Calculated properties

When Al4CoSc5 in P4/mmm, no. 123 is calculated with r2SCAN, the mean Bader charge (Sc) is 1.33 e, the mean Bader charge (Co) is -1.60 e and the mean Bader charge (Al) is -1.26 e.
When Al9Cu2Sr3 in Immm, no. 71 is calculated with r2SCAN, the mean Bader charge (Sr) is 1.26 e, the mean Bader charge (Cu) is -1.20 e and the mean Bader charge (Al) is -0.15 e.
When AlIn5Sr6 in Cmmm, no. 65 is calculated with r2SCAN, the mean Bader charge (Sr) is 1.27 e, the mean Bader charge (In) is -1.27 e and the mean Bader charge (Al) is -1.27 e.
When Bi3SeBr7 in P3m1, no. 156 is calculated with r2SCAN+rVV10, the mean Bader charge (Bi) is 1.41 e, the mean Bader charge (Se) is -0.65 e and the mean Bader charge (Br) is -0.51 e.
We ran r2SCAN on RhCa3N3 in P63/m, no. 176 and found that its mean Bader charge (Ca) is 1.44 e, its mean Bader charge (Rh) is 0.29 e and its mean Bader charge (N) is -1.54 e.
We ran r2SCAN on AuAc2O2 in I4/mmm, no. 139 and found that its mean Bader charge (Au) is -1.31 e, its mean Bader charge (Ac) is 2.10 e and its mean Bader charge (O) is -1.44 e.
When Ag3TeSe in R-3m, no. 166 is calculated with r2SCAN+rVV10, the mean Bader charge (Ag) is 0.16 e, the mean Bader charge (Te) is 0.00 e and the mean Bader charge (Se) is -0.50 e.
We ran r2SCAN on AuRh2Sc6 in Immm, no. 71 and found that its mean Bader charge (Sc) is 1.26 e, its mean Bader charge (Rh) is -2.35 e and its mean Bader charge (Au) is -2.82 e.